First-principles data

Q: What does LAK on r²SCAN geometries give for an O atom (bonded to 1 In, 1 Ga and 1 Zn; 3.36 Å from the defect) at interstitial H (charge -1; as H on metal; nearest metals In at 1.7 Å, Ga at 2.8 Å, Ga at 3.5 Å and Zn at 3.7 Å) in amorphous InGaZnO4 of low density (4.75 g/cm³) (remark: such values missed their lab check; a learned potential made the glass; usually not the lowest form at this charge; the sign means little, as η is near 1)?
A: The quadrupole coupling C_Q of ¹⁷O is -4.29 MHz.